With r2SCAN+U, we obtain for Cs2PbNiF6 (space group Fm-3m) a largest atomic moment of 1.75 μB, a magnetisation of 0.00 T and a lead of parallel spins over the best other order of -2.7 meV per magnetic atom. With DFT (PBE), we obtain for Sr2Li2Te3 (space group R-3m, rhombohedral) a volume of 32 Å³ per atom. With r2SCAN+rVV10, we obtain for AgLiB2O4 (space group I-4, tetragonal) a calculated band gap of 3.2 eV. With r2SCAN+rVV10, we obtain for CdV2O5Cl2 (space group C2/m) a volume of 17 Å³ per atom.